adsorbed RuCl₂(CO)₃ on Ru(0001) with preadsorbed CH₃ at 3.9 per nm², 1.02 nm² cell by optB88-vdW//rev-vdW-DF2 (remark: the same calculation in rev-vdW-DF2 missed its lab check on clean surfaces; it may split as it lands; an adsorbed state may be short-lived) → change in adsorbate binding energy from the clean surface (positive = weakened, negative = strengthened) 0.26 eV
atomic H adsorbed on Si-terminated CoSi2(111) precovered with 1.3 iPr-amd per nm², 1.49 nm² cell, iPr-amd: N,N'-diisopropylacetamidinate by rev-vdW-DF2 (remark: this method missed its lab check on clean surfaces; the clean surface's cell may differ in width) → change in adsorbate binding energy from the clean surface (positive = weakened, negative = strengthened) 0.00 eV
Ni(iPr-dad)2 adsorbed on Ni/Si-terminated NiSi(111) precovered with 2.6 Si per nm², 1.54 nm² cell, iPr-dad: 1,4-diisopropyl-1,4-diazabutadiene by optB88-vdW//rev-vdW-DF2 (remark: the same calculation in rev-vdW-DF2 missed its lab check on clean surfaces; it binds differently on the clean surface) → change in adsorbate binding energy from the clean surface (positive = weakened, negative = strengthened) -0.02 eV
adsorbed MoF₅ on Mo(110) with preadsorbed CH₃ at 7.1 per nm², 1.12 nm² cell by RPBE//rev-vdW-DF2 (remark: the same calculation in rev-vdW-DF2 missed its lab check on clean surfaces; the layer rearranges into a higher form than its reference, and a lower one may exist; an adsorbed state may be short-lived; it may split as it lands) → change in adsorbate binding energy from the clean surface (positive = weakened, negative = strengthened) 2.20 eV
adsorbed NO on Ir(111) bearing 1.9 preadsorbed 1,1,1,5,5,5-hexafluoroacetylacetonate (hfac) groups per nm², 1.61 nm² cell, hfac: hexafluoroacetylacetonate by r2SCAN+rVV10//rev-vdW-DF2 (remark: the same calculation in rev-vdW-DF2 missed its lab check on clean surfaces; the clean surface's cell may differ in width) → change in adsorbate binding energy from the clean surface (positive = weakened, negative = strengthened) 0.13 eV
Al(dmap)(CH3)2 adsorbed on Al/Ni-terminated NiAl(110) precovered with 2.4 dmap per nm², 1.64 nm² cell, dmap: 1-dimethylamino-2-propoxide by r2SCAN+rVV10//rev-vdW-DF2 (remark: the same calculation in rev-vdW-DF2 missed its lab check on clean surfaces; the layer has a lower arrangement that the search missed; it binds differently on the clean surface) → change in adsorbate binding energy from the clean surface (positive = weakened, negative = strengthened) 0.97 eV
SiH₂Cl₂ on MnP-type RhSi(011) (axes b < a < c), Si termination, precovered with 10.1 F per nm², 1.58 nm² cell by rev-vdW-DF2 (remark: this method missed its lab check on clean surfaces; the surface itself rearranges; the layer rearranges into a lower form than its reference; an adsorbed state may be short-lived; the layer has a lower arrangement that the search missed; may include a further rebuilding of the surface) → change in adsorbate binding energy from the clean surface (positive = weakened, negative = strengthened) 0.04 eV
Al(CH₃)₃_ad on the IrAl(110) facet terminated by both Al and Ir and already bearing Cl adatoms at an areal density of 7.8 nm⁻², 1.02 nm² cell by r2SCAN+rVV10//rev-vdW-DF2 (remark: the same calculation in rev-vdW-DF2 missed its lab check on clean surfaces; the layer rearranges into a higher form than its reference, and a lower one may exist; it may split as it lands; a bond is so stretched that an adsorbate may be little more than its pieces; an adsorbed state may be short-lived; it binds differently on the clean surface) → change in adsorbate binding energy from the clean surface (positive = weakened, negative = strengthened) 0.94 eV
adsorbed CH₃OH on the rhodium (111) surface already bearing 1.9 methylcyclopentadienyl groups per square nanometer, 1.57 nm² cell by optB88-vdW//rev-vdW-DF2 (remark: the same calculation in rev-vdW-DF2 missed its lab check on clean surfaces; the clean surface's cell may differ in width; it binds differently on the clean surface) → change in adsorbate binding energy from the clean surface (positive = weakened, negative = strengthened) 0.11 eV
WF₆(ads) on Si-terminated t-WSi₂(112) (I precoverage = 4.8 nm⁻²), 1.24 nm² cell by RPBE//rev-vdW-DF2 (remark: the same calculation in rev-vdW-DF2 missed its lab check on clean surfaces; it binds differently on the clean surface) → change in adsorbate binding energy from the clean surface (positive = weakened, negative = strengthened) 0.40 eV
PF₃ on Si-precovered (15.3 nm⁻²) Ni-terminated δ-Ni₂Si(100), b<a<c, 1.05 nm² cell by r2SCAN+rVV10//rev-vdW-DF2 (remark: the same calculation in rev-vdW-DF2 missed its lab check on clean surfaces; it binds differently on the clean surface) → change in adsorbate binding energy from the clean surface (positive = weakened, negative = strengthened) 1.62 eV
Sc(MeCp)3 adsorbed on Al/Sc-terminated Al3Sc(111) precovered with 6.9 CH3 per nm², 2.03 nm² cell by rev-vdW-DF2 (remark: this method missed its lab check on clean surfaces; it binds differently on the clean surface) → change in adsorbate binding energy from the clean surface (positive = weakened, negative = strengthened) 1.05 eV